Calculated properties

1. monoclinic BiCK2O7P (P2_1/m), [100] axis strained uniaxially by +3%: HSE06@PBE theoretical band gap 5.38 eV
2. orthorhombic C4RhSc3 (Immm): PBEsol theoretical band gap 0.00 eV
3. B2 AlSc (Pm-3m): optB88-vdW theoretical band gap 0.00 eV
4. huanzalaite (magnesium tungsten oxide): mBJ theoretical band gap 4.24 eV; vs measured: band gap 4.06 eV (wolframite, direct, optical absorption)
5. tetragonal CuPtZr2 (P4/mmm): PBEsol theoretical band gap 0.00 eV
6. cubic dipotassium telluride (Fm-3m), pressurized to 2 GPa: r²SCAN theoretical band gap 2.85 eV
7. Be3CS (P3m1), -1.2% biaxial strain in the (0001) plane: HSE06@PBE theoretical band gap 2.20 eV
8. orthorhombic Ag3AuCu2Sn2 (Amm2): PBE+D3 theoretical band gap 0.00 eV
9. rhombohedral C3HfNTi3 (R3m), -1.5% (0001) biaxial strain: PBEsol theoretical band gap 0.00 eV
10. Mg2ZnCl6 (C2/m), +2% biaxial strain in the (100) plane: WC theoretical band gap 4.48 eV
11. h-boron nitride (P6_3/mmc), +0.5% (0001) biaxial strain: LDA theoretical band gap 3.26 eV; vs measured: unstrained BN (hexagonal, P63/mmc): band gap 6.4 eV (approximate)
12. trigonal AuGe2SbTe5 (P3m1), +2% (0001) biaxial strain: LDA theoretical band gap 0.00 eV
13. monoclinic Pb2SSeSn2Te2 (Pm), +0.5% (001) biaxial strain: PBE theoretical band gap 0.26 eV
14. monoclinic MoNbW2 (Pm), [100] axis strained uniaxially by -0.75%: PBEsol theoretical band gap 0.00 eV
15. NbSiC2 (P63mc), at 20 GPa: PBEsol theoretical band gap 0.00 eV
16. monoclinic BaHgPb (C2/m), +1.5% (001) biaxial strain: PBEsol theoretical band gap 0.00 eV